Computed values

According to DD-r²SCAN, the vacancy-Ti pair (V_Si–Ti_Hf) in hafnon (hafnium silicate) (minimum-energy configuration at every charge state) (remark: the supercell may bias an open shell's anisotropy; not checked against measurements) has a slope of the formation energy with tensile biaxial strain in the (001) plane (charge -1, Fermi level at the valence band top) of 26 meV/%, a slope of the formation energy with tensile strain under uniaxial stress along [100] (charge -1, Fermi level at the valence band top, minimum over orientations) of -18 meV/% and a slope of the formation energy with tensile strain under uniaxial stress along [100] (charge -1, Fermi level at the valence band top, maximum over orientations) of 43 meV/%.
At the HSE06 level, the Ga-F pair (Ga_Sn–F_O) in rutile tin dioxide (minimum-energy configuration at every charge state) (remark: the supercell may bias an open shell's anisotropy; not checked against measurements) shows a slope of the formation energy with tensile biaxial strain in the (001) plane (charge +1, Fermi level at the valence band top) of 35 meV/% and a slope of the formation energy with tensile strain under uniaxial stress along [100] (charge +1, Fermi level at the valence band top) of 7 meV/%.
According to r²SCAN+rVV10, the reaction Si-O + H2 → Si-H + H-O of one molecule with one Si-O bond in compacted SiO2 glass (one representative site, d(Si–O) = 1.61 Å, ∠Si–O–Si = 142°, attacked Si bound to 4 O, leaving O to 2 Si) (remark: the glass is a bond-switching model) has a zero-point correction to the energy of the molecule beside the bond before it reacts (relative to the free gas and the empty glass) of 0.08 eV, a zero-point correction to the transition-state energy (relative to the free gas and the empty glass) of 0.15 eV and a zero-point correction to the reaction energy (from the free gas and the empty glass) of 0.26 eV.
At the LAK on r²SCAN geometries level, Sb-doped InGaZnO4 (R3m, 4% of Zn sites, 4.9×10²⁰ cm⁻³) (Ga and Zn ordered into separate layers, periodic C1h impurity centers in the neutral charge state, lattice vectors from r2SCAN before doping, SOC off) (remark: not checked against measurements) shows a calculated mean energy of the impurity band in the gap (above the valence band edge) of 1.29 eV, a calculated bottom of the impurity band in the gap (above the valence band edge) of 1.17 eV, a calculated top of the impurity band in the gap (above the valence band edge) of 1.33 eV, a filling of the impurity band in the gap of 100 %, a share on Sb of the impurity band in the gap of 30 % and a share on Sb's neighbors of the impurity band in the gap of 48 %.